With PBE+D3(BJ), we obtain for an ultrathin sheet of monoclinic HfTaS2Te2 (#10) (1 layer thick) a work function of 4.62 eV.
With PBE+D3(BJ), we obtain for a neutral sulfur vacancy in rhombohedral HgZnSSe (#160) (28-atom cell, μi = μi(pure element)) (remark: doubtful: it includes the strain energy of another functional's geometry) an E_form of 2.24 eV.
Calculations on the (010) surface of WMoO5 (Amm2) (3.7 Å film) with r²SCAN (remark: doubtful: it includes the strain energy of another functional's geometry) yield a surface energy γ of 0.64 J m⁻².
Calculations on tetragonal La2ScAlO6 (lanthanum scandium aluminum oxide) (#87) with PBEsol yield an average volume per atom of 11.8 Å^3/atom.
With LDA, we obtain for a neutral phosphorus vacancy (next to 2 Ga and 2 In) in monoclinic In2Ga2AlP5 (indium gallium aluminum phosphide) (#8) (30-atom simulation cell) (remark: doubtful) a total spin moment per cell of 0.000 Bohr magnetons and a largest on-site spin moment of 0.000 Bohr magnetons.
Calculations on the trigonal Al3PAs2 (11-20) surface (#156) (4.0 Å thick) with r²SCAN+D3(BJ) (remark: doubtful: it includes the strain energy of another functional's geometry) yield a surface energy γ of 0.85 J m⁻².
Calculations on rhombohedral Na3AgO2 (sodium silver oxide) (#167) with MACE-MPA-0 (machine-learned potential) yield a formation energy from the elements of -1.05 eV per atom.
With PBEsol, we obtain for a (010)-oriented surface of monoclinic TiIrSi2 (titanium iridium silicide) (#11) (6.0 Å thick) an average nearest-neighbor distance ⟨dNN⟩ of 2.405 Å, a film thickness measured between the outermost atomic centers of 4.329 Å and a shortest interatomic contact of 2.259 Å.
Calculations on a tin-for-indium substitution in trigonal InGaN2 (indium gallium nitride) (#156) (1 in every 9 substituted) with r²SCAN yield a unit cell dimension a of 3.369 Å, a lattice constant c of 5.522 Å, a doped-site bond distance d_avg, averaged over the 4 nearest neighbours of 2.069 Å and a volumetric strain based on volume per atom of 0.489 %.
With PET-OMat-S (machine-learned potential), we obtain for a neutral Sb interstitial in InGa5P5Sb (P3m1) (36-atom cell, from the pure elements) an E_form of 3.22 eV.
With PBEsol, we obtain for monoclinic intermetallic Pt3Pd2 (#12) a unit cell dimension a of 9.161 Å, a length of lattice vector b of 2.753 Å, a lattice constant c of 6.731 Å, a D_calc of 17.92 g/cc, an average nearest-neighbor distance ⟨dNN⟩ of 2.732 Å and an interaxial angle β in the conventional cell of 119.4 deg.
Calculations on the tetragonal intermetallic Co2Pd (110) surface (#139) (5.5 Å thick) with MEAM (force field) yield a surface energy γ of 2.18 J m⁻².
Calculations on a thin film exposing the (110) face of Cd2As2O7 (film thickness ~11 Å) with PBE0@PBE yield a calculated band gap of 4.48 eV.
With PBEsol, we obtain for the neutral boron interstitial in cubic intermetallic CoNi3Al4 (#229) (32-atom simulation cell) a maximum host-atom displacement of 0.365 Å.
Calculations on triclinic Fe4SbAs3S4 (#1) with PBEsol yield a D_calc of 6.691 g/cc, an average nearest-neighbor distance ⟨dNN⟩ of 2.236 Å, a unit cell dimension a of 5.663 Å, a length of lattice vector b of 5.747 Å, a lattice constant c of 5.757 Å and an avg. distance from Sb to its 4 NNs of 2.462 Å.
Calculations on the tetragonal intermetallic CuBi2 (101) surface (#140) (11.0 Å thick) with PBE yield a work function of 4.06 eV.